At the r²SCAN level, a Zn atom (bonded to 5 O; 3.45 Å from the defect) at an O vacancy holding one H (charge -1; as H on metal; the missing O was bonded to 2 In and 2 Ga; nearest metals Ga at 1.8 Å, Ga at 2.3 Å, In at 2.5 Å, Zn at 3.4 Å and In at 3.5 Å) in a-InGaZnO₄ cooled at a rate of 270 × 10¹² K/s (remark: not checked against measurements; a learned potential made the glass; the structure isn't a minimum in HSE06; it may ionize in a larger cell; metals trap two of the electrons, and in HSE06 such forms are almost never as stable as charge +1; includes a lasting rearrangement of the glass; without the cell's charged background, about 0.2 eV higher per unit of positive charge; with the core hole its sign may differ) shows an initial-state contribution to the Zn 1s binding energy shift from the average over Zn atoms in the defect-free film of -0.20 eV and a Zn 1s binding energy shift in the initial-state approximation, relative to the same atom without the defect of -0.09 eV.